Calculated properties

compound  theory  remark  computed Tauc-plot optical bandgap [eV]  index of refraction (n) for 633 nm light
amorphous Al54Mg24Si17B5 oxide  r2SCAN with HSE06's shift  a learned potential made the glass  5.68  1.632